Simulation summary

Within LDA, cubic WZnBa2Se6 in Fm-3m (remark: doubtful: it includes the strain energy of another functional's geometry) is found to have a formation energy from the elements of -0.85 eV atom⁻¹.
orthorhombic Sn2Si2CGe3 in Pmm2 was studied in LDA, where its speed of sound (shear waves, polycrystal) equals 3.065 km s⁻¹ and its Debye temperature (elastic) equals 370.9 K.
Within BEEF-vdW, InAlZn2 in P4/mmm (remark: doubtful) is found to have a Fermi-surface average of vF of 9.927 10⁵ m/s.
Within mBEEF, Ruddlesden-Popper strontium orthotitanate (applied [100]–[001] shear of +3%) is found to have an E_strained − E_unstrained of 2.836 meV atom⁻¹ and a shear stress of 2.213 GPa.
trigonal Pb2Co2ZrLa in P-3m1 was studied in HSE06, where its electronic DOS in a window of about ±0.2 eV centered on the Fermi energy equals 0.533 states/eV per atom.
NiCoS2 in P-4m2 (+1% uniaxial strain along [100]) was studied in HSE06, where its magnetic moment per atom equals 0.25 μB/atom.
TiAl3-type Pd3V (applied [100]–[001] shear of +1.5%) was studied in PBEsol (remark: without LO-TO splitting), where its top zone-centre optical mode equals 223 1/cm.
rhombohedral ZrMgN2 in R-3m (at a pressure of 10 GPa) was studied in vdW-DF-C09, where its cell volume per atom equals 10.9 Å3/atom.
Within SCAN+rVV10, tetragonal Zn2TiGe in P4/mmm is found to have a cell volume per atom of 14.4 Å3/atom.
Within PET-OMAD-S (machine-learned potential), trigonal AlInCaGe2 in P3m1 is found to have an elastic constant C44 of 19.19 GPa, a Hill-averaged Poisson ratio of 0.292, a longitudinal sound velocity vl (polycrystalline) of 4.230 km s⁻¹, a speed of sound (shear waves, polycrystal) of 2.292 km s⁻¹ and a Debye temperature (elastic) of 268.4 K.
orthorhombic GaZnBa in Imm2 was studied in BLYP (remark: doubtful: it includes the strain energy of another functional's geometry), where its formation energy from the elements equals -0.37 eV atom⁻¹.
Within HISS, tetragonal HfCo2Si2 in I4/mmm ((110)-plane biaxial strain: +1%) is found to have an electronic DOS in a window of about ±0.2 eV centered on the Fermi energy of 0.261 states/eV per atom, an E_strained − E_unstrained of 3.901 meV atom⁻¹ and a mean in-plane normal stress in the tension-positive convention of 4.832 GPa.